| Formula | Symmetry | Theory | E$_{form}$ [eV atom⁻¹] |
|---|---|---|---|
| FrTl$_2$NbS$_4$ | I$\bar{4}$2m, No. 121 | r2SCAN+D3(BJ)-ATM | -1.04 |